Computed values

| crystal | space group | system | functional | remark | result |
|---|---|---|---|---|---|
| gaseous GaMe(NH2)⁻ | - | singlet, anion of: amido(methyl)gallium | ωB97X-D3(BJ) | - | zero-point energy 1.569 eV; highest harmonic frequency 3653 cm^-1 |
| tetragonal Hf<sub>2</sub>Si | I4/mcm | - | PBEsol + Boltzmann transport | the same calculation in r2SCAN missed its lab check | phonon-limited electrical resistivity along a at 373 K 41.6 μΩ·cm; ρ<sub>ph</sub> along the c axis at 373 K 16.1 μΩ·cm; phonon-limited electrical resistivity at 373 K, averaged over directions 27.2 μΩ·cm |
| gas-phase reaction SiCl2(CH3)2 → SiCl2(CH2)(CH3) + H | - | - | a collision-limit estimate on CCSD(T)//PBE0-D3(BJ) with Lindemann falloff | not checked against measurements | log10 of the upper limit to the rate constant in s⁻¹ at 300 °C in 100 Pa of N<sub>2</sub> -21.2 |
| zinc-blende AlP | F-43m | interstitial Ni | r2SCAN with HSE06 band edges | a lower state may be missing; less sure for a partly filled d or f shell; a charge may not be stable | transition level ε(2+/+) measured from the VBM 0.09 eV; transition level ε(2+/+) measured down from the CBM 2.19 eV |
| Al substituting for Cu at the metastable form of the coincidence interface of Al-terminated θ-CuAl2(001) with Ta-terminated WC-type TaN(0001) | - | interface supercell with 3:15 surface cells, twist 15°, TaN strain components 0.1% and -3.7%, 1 antisite atom per 1.08 nm² | RPBE | not checked against measurements; an idealized interface, with no sites tried inside the TaN; the clean interface may be only metastable | segregation energy at the most stable site, relative to a substitutional site in bulk CuAl<sub>2</sub> (negative = favorable segregation) -0.91 eV |
| reaction BH(OH<sub>2</sub>)(g) → BH(g) + H<sub>2</sub>O(g) | - | - | PBE0-D3(BJ)//ωB97X-D3(BJ) | not checked against measurements; a structure keeps a stray imaginary mode; the neutral has a lower form | bond dissociation energy (BDE) at 0 K 0.48 eV |
| amorphous In-Ga-Zn-O (In:Ga:Zn = 5:1:6) | - | O atom (bonded to 1 In and 3 Zn; 4.00 Å from the defect) at interstitial H (charge -1; as a hydroxyl; nearest metals In at 2.5 Å, In at 2.6 Å, Zn at 2.6 Å, Zn at 2.7 Å and In at 2.9 Å) | LAK on r2SCAN geometries | such values missed their lab check; a learned potential made the glass; it may ionize in a larger cell; metals trap two of the electrons, and in HSE06 such forms are almost never as stable as charge +1; includes a lasting rearrangement of the glass | ¹⁷O NMR quadrupolar coupling parameter C_Q -2.37 MHz |
| gaseous MoH⁺ | - | quintet, cation of: molybdenum monohydride | ωB97X-D3(BJ) | - | distance between Mo and H 1.665 Å |
| monoclinic HfO<sub>2</sub> | P2<sub>1</sub>/c | Ru in an interstitial position, charge -1, spin 1/2, about C1 symmetry, nucleus: O with 3 Hf at 2.06 to 2.14 Å, 2.83 Å from the atom with the most spin | HSE06 | this charge is never the stable one | ¹⁷O A-tensor eigenvalue of smallest magnitude -9.51 MHz; principal component of A(¹⁷O) with the second-largest magnitude -9.66 MHz; ¹⁷O A-tensor eigenvalue of largest magnitude -19.5 MHz; core-polarisation term of the isotropic ¹⁷O HFCC 2.38 MHz |
| free-standing (0001) film of 4 cation layers cut from layered hexagonal (P63/mmc) ZnO | - | hkl relative to a 3.4 Å × 3.4 Å × 4.4 Å cell, unpassivated | one-shot HSE06 on r2SCAN+rVV10 orbitals and geometries | this method missed its lab check; the k-mesh can miss a band edge | depth of the bulk valence band maximum below the average of the two surface vacuum levels 6.70 eV |
| MoOI<sub>4</sub>/Mo<sub>5</sub>Si<sub>3</sub>(110) (Si-terminated) | - | - | detailed balance with unit sticking on rev-vdW-DF2 | this method missed its lab check on binding energies; some starts fell apart, so it may be short-lived | log10 of the desorption rate constant in s⁻¹ at 200 °C -28.8; log10 of the desorption rate constant in s⁻¹ at 300 °C -20.5; log10 of the desorption rate constant in s⁻¹ at 400 °C -14.7 |
| amorphous In-Zn oxide (In:Zn = 1:1) | - | Zn atom (bonded to 4 O; 3.84 Å from the defect) at interstitial H (charge -1; as H on metal; nearest metals In at 2.0 Å, In at 2.0 Å, Zn at 2.8 Å, In at 2.9 Å and In at 3.8 Å) | HSE06 on r2SCAN geometries | such values missed their lab check; a learned potential made the glass; usually not the lowest form at this charge | C_Q (e²qQ/h) of ⁶⁷Zn -24.3 MHz |